Simulation summary

## Sr2AuZn7 in P-4m2
DFT (r2SCAN) results
average atomic basin volume of strontium from Bader analysis: 19.3 Å3
average atomic basin volume of gold from Bader analysis: 26.7 Å3
average atomic basin volume of zinc from Bader analysis: 19.7 Å3

## Y2HfPt9 in P4/mmm
DFT (r2SCAN) results
average atomic basin volume of yttrium from Bader analysis: 12.2 Å3
average atomic basin volume of hafnium from Bader analysis: 11.3 Å3
average atomic basin volume of platinum from Bader analysis: 18.5 Å3

## K2SeF6 in P-3m1
DFT (r2SCAN) results
average atomic basin volume of potassium from Bader analysis: 18.6 Å3
average atomic basin volume of selenium from Bader analysis: 9.5 Å3
average atomic basin volume of fluorine from Bader analysis: 14.6 Å3

## Na2ZrSi4O11·2H2O in P21/c
DFT (r2SCAN) results
average atomic basin volume of sodium from Bader analysis: 8.6 Å3
average atomic basin volume of zirconium from Bader analysis: 9.9 Å3
average atomic basin volume of hydrogen from Bader analysis: 2.0 Å3
average atomic basin volume of silicon from Bader analysis: 2.8 Å3
average atomic basin volume of oxygen from Bader analysis: 17.4 Å3

## D019 WIr3
DFT (r2SCAN) results
average atomic basin volume of tungsten from Bader analysis: 12.0 Å3
average atomic basin volume of iridium from Bader analysis: 15.3 Å3

## RuPt4 in I4/m
DFT (r2SCAN) results
average atomic basin volume of ruthenium from Bader analysis: 13.1 Å3
average atomic basin volume of platinum from Bader analysis: 15.4 Å3

## CaCuZn in Pmma
DFT (r2SCAN) results
average atomic basin volume of calcium from Bader analysis: 14.5 Å3
average atomic basin volume of copper from Bader analysis: 22.8 Å3
average atomic basin volume of zinc from Bader analysis: 24.4 Å3

## Sc6BiSb2Te3 in C2/m
r2SCAN+rVV10 results
average atomic basin volume of scandium from Bader analysis: 12.4 Å3
average atomic basin volume of bismuth from Bader analysis: 39.2 Å3
average atomic basin volume of antimony from Bader analysis: 38.2 Å3
average atomic basin volume of tellurium from Bader analysis: 38.5 Å3

## Ag3TcI2Cl6 in C2/m
r2SCAN+rVV10 results
average atomic basin volume of silver from Bader analysis: 19.8 Å3
average atomic basin volume of technetium from Bader analysis: 12.4 Å3
average atomic basin volume of iodine from Bader analysis: 38.6 Å3
average atomic basin volume of chlorine from Bader analysis: 26.0 Å3

## RhGe13Si17P in Pm
DFT (r2SCAN) results
average atomic basin volume of rhodium from Bader analysis: 23.0 Å3
average atomic basin volume of germanium from Bader analysis: 22.7 Å3
average atomic basin volume of silicon from Bader analysis: 19.5 Å3
average atomic basin volume of phosphorus from Bader analysis: 20.8 Å3

## HfSeS in P3m1
r2SCAN+rVV10 results
average atomic basin volume of hafnium from Bader analysis: 12.5 Å3
average atomic basin volume of selenium from Bader analysis: 30.7 Å3
average atomic basin volume of sulfur from Bader analysis: 28.1 Å3

## YIr3Cu2 in P6/mmm
DFT (r2SCAN) results
average atomic basin volume of yttrium from Bader analysis: 14.7 Å3
average atomic basin volume of iridium from Bader analysis: 19.5 Å3
average atomic basin volume of copper from Bader analysis: 11.6 Å3